Within HSE06 with spin–orbit coupling, substitutional In on Si site 1 of plane 2, with 4 Si nearest neighbors, in sample 1 of an amorphous Ti0.62Si0.38 contact to Si is found to have a segregation energy from the bulk of -0.88 eV and a shift of the electron barrier of 0.306 eV.

the insertion reaction SiF2 + H3Si–F → H3Si–SiF2–F was studied in OrbMol (a learned potential, on PBE0 structures), where its binding energy of the complex equals 14.23 kJ/mol, its insertion barrier equals 65.16 kJ/mol and its reaction energy equals -139.81 kJ/mol.

substitutional C on Si site 2 (2 Ge and 2 Si neighbors) in layer 4 of the a-Ti0.62(Si,Ge)0.38/Si0.5Ge0.5 interface (sample 1) was studied in PET-MAD (a learned potential, unrelaxed), where its segregation energy from the bulk equals -0.0579 eV.

Within ωB97M-V (PySCF), the insertion of BCl into F3Si-SiF3 is found to have an insertion barrier of 36.19 kJ/mol, a reaction energy of -232.47 kJ/mol and a singlet-triplet gap of the attacker of 253.31 kJ/mol.

germanium migrating across the O–Si(IV)–O unit around site 79 in SiO2 glass (model A, 137° and 138° Si–O–Si bridges) was studied in HSE, where its energy change in the hop equals 0.00283 eV and its migration barrier equals 1.35 eV.

the Al/Os/Ir(111) surface (one Al layer) with adsorbed oxygen was studied in PET-MAD (a learned potential), where its O adsorption energy at 1/4 ML equals -5.42 eV, its O adsorption energy from 1/4 to 1/2 ML equals -5.43 eV, its O adsorption energy from 1/2 to 1 ML equals -6.07 eV and its upright O vibration at 1/4 ML equals 486 cm⁻¹.

Within r2SCAN (CP2K, on a learned potential's structure), a Mo Σ3(112) grain boundary with vacancies at both the loose site and the tight site (4-fold supercell) is found to have a specific resistance of 0.8681 fΩ m².

O on Ni/Pt/Ni(111) (ε = +5%) was studied in PET-MAD (a learned potential), where its O adsorption energy at 1/4 ML equals -4.23 eV, its O adsorption energy from 1/4 to 1/2 ML equals -3.27 eV, its O adsorption energy from 1/2 to 1 ML equals -1.42 eV and its upright O vibration at 1/4 ML equals 517 cm⁻¹.

Within PET-MAD (a learned potential), B hopping along C(for Si²⁺)-N(for O)-C(for Si⁴⁺) at a Si(001)/SiO2 interface, model A (across 21: Si-O-Si 148°) is found to have an energy change in the hop of 0.621 eV and a migration barrier of 3.10 eV.

Within PET-MAD (a learned potential), chemisorbed oxygen on W(110) dosed at 200 K with 4 L of O2 is found to have an adsorption energy of the last O atoms of -4.42 eV and a mean O adsorption energy of -4.77 eV.

Within PET-MAD (a learned potential), the second configuration of the Σ3(112) grain boundary in copper with interstitial sulfur at site 1 is found to have a segregation energy per defect of -0.924 eV, a boundary energy of 0.572 J/m² and an excess volume of 0.565 Å.

Within kinetic Monte Carlo on r2SCAN (our DFT code), chemisorbed oxygen on Nb(110) dosed at 600 K with 2 L of O2 is found to have an oxygen coverage of 0.076 ML.

Within BEEF-vdW (Quantum ESPRESSO), O2/Co(0001) (θO = 1/2 ML) (remark: may be unconverged) is found to have a work function before O2 arrives of 6.56 eV.

O hopping along Si³⁺-CH2(for O)-Si⁴⁺ at a Si(001)/SiO2 interface, model A (across 1: Si-O-Si 118°) was studied in PET-MAD (a learned potential), where its formation energy relative to the atom in crystalline Si equals 1.35 eV and its migration barrier equals 0.956 eV.

Within HSE06 with spin–orbit coupling, the gallium dopant replacing germanium at site 3 of atomic plane 3 (coordinated by 2 Ge and 2 Si) at the interface between Si0.5Ge0.5 and amorphous Ti0.50(Si,Ge)0.50, sample 10 is found to have a segregation energy from the bulk of -0.545 eV and a shift of the electron barrier of 0.332 eV.

Within r2SCAN (CP2K, relaxed), nitrogen migrating across the O–Si(IV)–O unit around site 79 in SiO2 glass (model A, 137° and 138° Si–O–Si bridges) is found to have a formation energy relative to the atom in crystalline Si of 3.00 eV and an energy change in the hop of -0.147 eV.

Within HSE, As migration along the O-Si⁴⁺-O path at the Si(111)/SiO2 interface (model D, around site 24, Si-O-Si angles 145° and 134°) is found to have a formation energy relative to the atom in crystalline Si of 3.35 eV and an energy change in the hop of 1.13 eV.

substitutional P on Si site 1 (3 Ge and 1 Si neighbors) in layer 3 of the a-Ti0.50(Si,Ge)0.50/Si0.5Ge0.5 interface (sample 7) was studied in r2SCAN (VASP, relaxed), where its segregation energy from the bulk equals -0.551 eV, its shift of the electron barrier equals -0.866 eV and its volume added by the dopant equals -0.101 Å³.

oxygen on a monolayer of Ru on Re(0001), after 14 L of O2 at 400 K was studied in kinetic Monte Carlo on PET-MAD (a learned potential), where its oxygen coverage equals 0.77 ML.

Within kinetic Monte Carlo on r2SCAN (our DFT code), chemisorbed O on 1 ML Ru/Pt(111) after dosing 3 L of O2 at 350 K is found to have an oxygen coverage of 0.098 ML.

O hopping along O-Si⁴⁺-O at a Si(110)/SiO2 interface, model B (around 23: Si-O-Si 139° and 128°) was studied in HSE, where its formation energy relative to the atom in crystalline Si equals 4.46 eV, its energy change in the hop equals -0.246 eV and its migration barrier equals 1.74 eV.

Within HSE06 with spin–orbit coupling, Al replacing Si in the amorphous Ti0.50(Si,Ge)0.50 contact film on Si0.5Ge0.5 (site 11, 7 Ti and 3 Si neighbors, wide sample 3) is found to have a segregation energy from the bulk of -1.20 eV and a shift of the electron barrier of 0.0284 eV.

Within r²SCAN, Sn for Si in the film (site 3, with 7 Ti and 3 Si as neighbours) at a contact of amorphous Ti0.50Si0.50 on Si, sample 14 is found to have a volume added by the dopant of 6.71 Å³, an energy left once the dopant is taken out of 0.00037 eV and a volume change left once the dopant is taken out, in size of 0.30 Å³.

Within PET-MAD (a learned potential), oxygen adsorbed on Ru(0001) strained by -2.5% is found to have a O adsorption energy at 1/4 ML of -3.44 eV, a O adsorption energy from 1/4 to 1/2 ML of -3.29 eV, a O adsorption energy from 1/2 to 1 ML of -2.19 eV and a upright O vibration at 1/4 ML of 526 cm⁻¹.